gaseous SiBr2I2, 10 Pa in N$_{2}$ diluent (100 Pa) by unimolecular rate theory on CCSD(T)//PBE0-D3(BJ) (remark: the same calculation in ωB97M-V missed its lab check on main-group rates) => log10 of an upper bound on the total one-step unimolecular decomposition rate in s⁻¹ (100 °C) -22.7, log10 of an upper bound on the total one-step unimolecular decomposition rate in s⁻¹ (200 °C) -14.9, log10 of an upper bound on the total one-step unimolecular decomposition rate in s⁻¹ (300 °C) -10.0, log10 of an upper bound on the total one-step unimolecular decomposition rate in s⁻¹ (400 °C) -6.6, temperature at which an upper bound on the total one-step unimolecular decomposition rate reaches 0.01 s⁻¹ 625 °C
gaseous Ni(iPr-dad)2, 10 Pa in 100 Pa of N2, iPr-dad: 1,4-diisopropyl-1,4-diazabutadiene by unimolecular rate theory on r2SCAN-D4//PBE0-D3(BJ) (remark: the same calculation in ωB97M-V missed its lab check on main-group rates; the fastest channel needs a change of spin, so may be far slower; a ground state's spin is unsure) => log10 of an upper bound on the total one-step unimolecular decomposition rate in s⁻¹ (100 °C) -9.1, log10 of an upper bound on the total one-step unimolecular decomposition rate in s⁻¹ (200 °C) -3.1, log10 of an upper bound on the total one-step unimolecular decomposition rate in s⁻¹ (300 °C) 0.8, log10 of an upper bound on the total one-step unimolecular decomposition rate in s⁻¹ (400 °C) 3.5, temperature at which an upper bound on the total one-step unimolecular decomposition rate reaches 0.01 s⁻¹ 225 °C
gaseous Ni(acac)2, 10 Pa in 100 Pa of N2, acac: acetylacetonate by unimolecular rate theory on PBE0-D3(BJ) (remark: the same calculation in ωB97M-V missed its lab check on main-group rates; the fastest channel needs a change of spin, so may be far slower; a ground state's spin is unsure) => log10 of an upper bound on the total one-step unimolecular decomposition rate in s⁻¹ (100 °C) -16.8, log10 of an upper bound on the total one-step unimolecular decomposition rate in s⁻¹ (200 °C) -9.4, log10 of an upper bound on the total one-step unimolecular decomposition rate in s⁻¹ (300 °C) -5.3, log10 of an upper bound on the total one-step unimolecular decomposition rate in s⁻¹ (400 °C) -2.4, temperature at which an upper bound on the total one-step unimolecular decomposition rate reaches 0.01 s⁻¹ 415 °C
gaseous PtF2, 10 Pa in N$_{2}$ diluent (100 Pa) by unimolecular rate theory on CCSD(T)//PBE0-D3(BJ) (remark: the same calculation in ωB97M-V missed its lab check on main-group rates; spin-orbit coupling is treated only roughly) => log10 of an upper bound on the total one-step unimolecular decomposition rate in s⁻¹ (100 °C) -48.7, log10 of an upper bound on the total one-step unimolecular decomposition rate in s⁻¹ (200 °C) -36.2, log10 of an upper bound on the total one-step unimolecular decomposition rate in s⁻¹ (300 °C) -28.0, log10 of an upper bound on the total one-step unimolecular decomposition rate in s⁻¹ (400 °C) -22.3